Simulation summary

PBEsol gives MoCrAs2P2 [Cm] a volume of 14.5 Å³/atom. r2SCAN predicts that Hf₃ZrCo₄Zn₄ [Cm] has a volume of 14.9 Å³/atom. PBEsol predicts that GaAl4N5 [Immm] has a volume of 8.5 Å³/atom. PBEsol predicts that TaRhP [Pnma] has a volume of 13.9 Å³/atom. PET-OMAD-S (machine-learned potential) gives ZrPt6Ag [P4/mmm] a volume of 15.6 Å³/atom. MS1 predicts that Rb2CdCl2Br2 [I4/mmm] has a volume of 34.6 Å³/atom. PBEsol predicts that CdHg₂Te₃ [F222] has a volume of 26.7 Å³/atom. r2SCAN gives Sc₂ZnGa [Fm-3m] a volume of 18.5 Å³/atom. PET-MAD-S 1.6 (machine-learned potential) predicts that Rh₂CuAl [Fm-3m] has a volume of 13.0 Å³/atom. SevenNet-l3i5 (machine-learned potential) gives Mo2CoNi2Si4 [P-3m1] a volume of 14.0 Å³/atom. PBEsol predicts that Li₂MgSnSe₂S₂ [Pc] has a volume of 23.8 Å³/atom. r2SCAN gives Zr₂O [P-3m1] a volume of 16.1 Å³/atom. r2SCAN predicts that NaBa₄Ta₃O₁₂ [Im-3m] has a volume of 14.2 Å³/atom. PET-OMat-S (machine-learned potential) predicts that Mg3Gd2Ni2 [Cmmm] has a volume of 22.1 Å³/atom. MEAM (force field) predicts that Mn₂FeCo₇ [P1] has a volume of 11.3 Å³/atom. LDA gives B₂AsP [P-4m2] a volume of 12.3 Å³/atom. MEAM (force field) gives FeCo₄ [R-3m] a volume of 11.2 Å³/atom. MACE-MPA-0 (machine-learned potential) gives WRu₆Al₅ [Cmmm] a volume of 13.9 Å³/atom. PET-OMAD-S (machine-learned potential) gives YZn₄In [Cmmm] a volume of 17.8 Å³/atom. PBEsol gives Rh₃Ga [Pmmn] a volume of 13.6 Å³/atom. PET-OMat-S (machine-learned potential) gives NbSiBi [P4/nmm] a volume of 19.9 Å³/atom. r2SCAN predicts that Nb₃W₆TaMo₂ [Immm] has a volume of 16.4 Å³/atom. Stillinger-Weber (force field) gives CdHg₃S₃Se [P1] a volume of 25.8 Å³/atom. PET-OMAD-S+D3(BJ) (machine-learned potential) predicts that SrInSnH [P3m1] has a volume of 22.4 Å³/atom. PET-OMat-S (machine-learned potential) gives Y₂Rh₂Au [P4/mbm] a volume of 20.4 Å³/atom. PBEsol gives VW₂Cr₃ [P4/mmm] a volume of 13.0 Å³/atom. HSE12s predicts that SrPdIn₄ [Cmcm] has a volume of 24.8 Å³/atom. PBEsol gives MnNiSe₃ [R-3] (remark: not the ground state) a volume of 17.0 Å³/atom. PBEsol gives Nb3PdS6 [R-3] a volume of 17.6 Å³/atom. r2SCAN gives La₂Co₃RhPt₆ [C2/m] (remark: not the ground state) a volume of 17.7 Å³/atom. PBEsol gives V₃WRu₂ [Cmmm] a volume of 13.5 Å³/atom. PET-OMAD-S (machine-learned potential) gives LaPt₂Ge [Pnma] a volume of 19.4 Å³/atom.